## perovskite calcium zirconium sulfide
HSE06 with spin–orbit coupling results
intrinsic a-axis thermopower at 900 K: -661 μV K⁻¹
intrinsic Seebeck coefficient along the b axis at 900 K: 186 μV K⁻¹
intrinsic Seebeck coefficient along the c axis at 900 K: -356 μV K⁻¹

## amorphous Ti0.7Ge0.3O2 on InGaP2
r2SCAN meta-GGA results
remark: a learned potential made the glass; this method failed its lab check
insulator mass density ρ: 3.131 g/cc
insulator ε∞: 3.585

## CaMoO3 (P-1, No. 2)
r2SCAN+U shifted to the HSE06 gap results
direct absorption coefficient at 589 nm: 29 per μm

## P4/nmm BiOF(001) on F-43m TmNiSb(110)
r2SCAN+rVV10 with HSE06 band edges results
remark: 4f levels left out; this method missed its lab check
ΔEc (BiOF relative to TmNiSb): 0.65 eV

## rhombohedral LiPb(10-11) covered by hexagonal MoN(10-10)
r2SCAN+rVV10 results
remark: the work of separation and contact potential missed their lab checks
work of separation (WoS): 1.49 J/m2
work function difference (MoN minus LiPb): 2.09 eV

## CuAu4Zn3 (I4/mmm, No. 139)
r2SCAN meta-GGA results
principal component of the electric field gradient at the gold site: 5.16 ×10²¹ V/m²
quadrupole asymmetry parameter for gold: 0.50

## smithsonite (ZnCO3) (R-3c), Cu on Zn's site, in the growth that favours it most
r2SCAN with HSE06 band edges results
energy of defect formation with the Fermi level at the gap centre: 0.20 eV

## La5CoIn (P4/mmm, No. 123)
r2SCAN with spin–orbit coupling results
magnetocrystalline anisotropy K: -0.27 MJ/m³
magnetic anisotropy energy (MAE): -0.36 meV per magnetic atom

## Sr5Ta4O15 (P-3c1), electrons
r2SCAN with spin–orbit coupling results
maximum power factor divided by relaxation time at 300 K: 7.2 ×10¹⁰ W/(m K² s)
maximum power factor divided by relaxation time at 600 K: 20 ×10¹⁰ W/(m K² s)
maximum power factor divided by relaxation time at 900 K: 32 ×10¹⁰ W/(m K² s)

## lithium hydrogen selenite (LiHSeO3) (P212121, No. 19)
r2SCAN meta-GGA results
Fröhlich α (electrons): 5.93
Fröhlich polaron coupling constant for holes: 6.68

## Ba2CaIrO6 (Fm-3m, No. 225)
r2SCAN meta-GGA results
Weiss temperature: -313 K

## Cs2Ni3S4 (P63/mmc, No. 194), promethium substitutional on nickel
r2SCAN+rVV10 with HSE06 band edges results
number of unpaired electrons outside 4f shells in charge state -1: 2

## Ca3Sm2PuN6 (C2/m)
r2SCAN meta-GGA results
formation energy with SOC: -1.449 eV/atom

## V6Rh5Ir (C2/m, No. 12), Mössbauer hyperfine parameters of 193Ir
r2SCAN meta-GGA results
Ir quadrupole splitting: 1.11 mm/s
principal component of the electric field gradient at the iridium site: 6.34 ×10²¹ V/m²
quadrupole asymmetry parameter for iridium: 0.94

## tetragonal InGaSb2(100) [zincblende (110)]/orthorhombic Bi2SiO5(110) junction
r2SCAN+rVV10 with HSE06 band edges results
remark: this method missed its lab check
ΔEc (InGaSb2 relative to Bi2SiO5): -0.45 eV

## β-potassium ditelluride (P63/mmc, No. 194)
HSE06 with spin–orbit coupling results
intrinsic Seebeck coefficient along the c axis at 600 K: -442 μV K⁻¹
intrinsic Seebeck coefficient along the c axis at 900 K: -332 μV K⁻¹

## monolayer GeSe on Rh(100)
r2SCAN+rVV10 results
remark: the sheet didn't stay whole
interfacial spacing: 1.728 Å

## La3Ir2Ge7 (Cmmm)
r2SCAN meta-GGA results
principal component of the electric field gradient at the iridium site: -5.89 ×10²¹ V/m²
quadrupole asymmetry parameter for iridium: 0.15
magnitude of CQ(Ir): 116 MHz
frequency of the uppermost Ir NQR line: 58.4 MHz

## Zn2MoO4(TeO3) (P21, No. 4)
r2SCAN meta-GGA results
RMS atomic displacement (Te, a axis, 298 K): 0.091 Å
RMS atomic displacement (Te, b axis, 298 K): 0.089 Å
square root of the c-axis mean-square displacement (MSD) of Te at 298 K: 0.090 Å
RMS atomic displacement (O, a axis, 298 K): 0.120 Å
RMS atomic displacement (O, b axis, 298 K): 0.124 Å
square root of the c-axis mean-square displacement (MSD) of O at 298 K: 0.120 Å

## RbTl2RuF6 (Pmmn)
r2SCAN meta-GGA results
⟨V_Bader⟩(Rb): 26.5 Å3
⟨V_Bader⟩(Tl): 30.7 Å3
⟨V_Bader⟩(Ru): 12.1 Å3
⟨V_Bader⟩(F): 14.9 Å3

## Mg8IrSn2 (Immm)
r2SCAN meta-GGA results
principal component of the electric field gradient at the iridium site: -14.5 ×10²¹ V/m²
quadrupole asymmetry parameter for iridium: 0.23
magnitude of CQ(Ir): 287 MHz
frequency of the uppermost Ir NQR line: 145 MHz

## Ag2P3O9 (P63/mcm, No. 193)
HSE06 hybrid DFT results
theoretical electronic band gap: 0.1 eV

## LaPdSb2 (P4/nmm, No. 129)
r2SCAN+rVV10 results
energy of the lowest plasmon mode: 13.62 eV

## ordered Sr0.25Ca0.75O (Pm-3m, No. 221), iron substitutional on calcium
r2SCAN with HSE06 band edges results
0–0 transition energy for hole capture starting from charge state 0: 2.57 eV
Franck–Condon shift for hole capture at charge 0: 1.33 eV
mean phonon energy Eph for capture of a hole by the 0 charge state: 43 meV
lower limit on the Huang–Rhys factor for hole capture by a center of charge 0: 31.1
classical barrier ΔEb for non-radiative hole capture in the 0 charge state: 0.29 eV
luminescence peak if a centre of charge 0 captures a hole radiatively: 1.24 eV